Simulation summary

| formula | system | theory | remark | result |
|---|---|---|---|---|
| amorphous oxide of indium, gallium and zinc, metal atomic ratio 4:1:1 | - | DFT (r2SCAN) | a learned potential made the glass | share of linked metal-oxygen polyhedra that share a corner 72 %; share of linked metal-oxygen polyhedra that share an edge 26 %; share of linked metal-oxygen polyhedra that share a face 1 % |
| Mo_W–V_Se complex in free-standing monolayer 2H-WSe2 | - | dielectric-dependent range-separated hybrid r²SCAN | - | ground-state charge for electron chemical potential at midgap 0.00 e; largest stable q (signed) 0.00 e; lowest stable charge state -1 e |
| SiO2(101) (α-cristobalite, single SiOH: 4.9 nm⁻²) | N atom (in C12H34HfN4; bonded to 2 C and Hf; one of 2 alike) of reacted Hf(NEtMe)4 (turned into C12H34HfN4 (with H2 from the slab, on O)), adsorbed at an areal density of 0.61/nm² | HSE06 ΔSCF on r²SCAN+rVV10 geometries | not checked against measurements; other products may be lower | binding-energy offset of the N 1s photoemission line from that of N bonded to one Hf and 2 C in Hf(NMeEt)4 gas 1.04 eV |
| slab model of the orthorhombic Pbcn HfO2 (111) surface (free-standing, 5 cation layers) | each surface loses 2 O per 48 Å² cell and gains 2 F per O lost, hkl referred to a 4.9 × 5.7 × 5.2 Å cell | r²SCAN+rVV10 | not checked against measurements | mean cation q_Bader (cation layer 1 from the surface, two-face average) 2.69 e; mean cation q_Bader (cation layer 2 from the surface, two-face average) 2.67 e; mean cation q_Bader (cation layer 3 from the surface, two-face average) 2.67 e |
| Al + Zn system (two neutral atoms in free space) | lowest-energy electronic solution found, vs. two non-interacting atoms | scalar-relativistic r²SCAN | not checked against measurements | interatomic potential at 1.1 Å 38.52 eV; interatomic potential at 1.2 Å 25.84 eV; interatomic potential at 1.3 Å 17.71 eV; interatomic potential at 1.4 Å 12.27 eV; interatomic potential at 1.5 Å 8.525 eV; interatomic potential at 1.6 Å 5.903 eV |
| (0001) surface of β-Si3N4 with 6.0 OH and 6.0 NH groups per square nanometre | reaction O-H* + Ru(cymene)(chd) → O-Ru(cymene)(chd·H)* (Ru(cymene)(chd) = (1,3-cyclohexadiene)(p-cymene)ruthenium), 1.50 nm² periodic slab model | HSE06-D3(BJ)//r²SCAN+rVV10 | not checked against measurements; the slab has a lower form | ΔE_rxn (separated reactants → adsorbed products) -0.31 eV |
| monoclinic HfO2(010) between TiN(001) electrodes with 3.7 more O per nm² | Ti atom (bonded to 5 N at 2.03 to 2.13 Å and 1 O at 2.14 Å; bonded to the added O; 2.2 Å into the electrode from the electrode's outer plane) at interstitial O (2.3 Å into the electrode from the electrode's outer plane) in a stack | r²SCAN ΔSCF | atoms' shifts narrowly missed their lab check; one small model of the interface; includes a wider rearrangement of the stack; atoms move off their sites | Ti 2p3/2 CEBE (zero at EF, scale calibrated to one measured line) 455.21 eV; Ti 2p BE shift vs. the mean BE inside the defect-free electrode 0.24 eV |
| amorphous In-Ga-Zn oxide (In:Ga:Zn = 4:2:3) | O atom (bonded to 1 In, 1 Ga and 1 Zn; 3.61 Å from the defect) at interstitial H (charge +1; as a hydroxyl; nearest metals Ga at 2.3 Å, Zn at 2.4 Å, Ga at 2.8 Å, In at 3.1 Å and Zn at 3.2 Å) | HSE06 on r²SCAN geometries | such values missed their lab check; a learned potential made the glass; the sign means little, as η is near 1 | oxygen-17 quadrupolar coupling C_Q 4.72 MHz |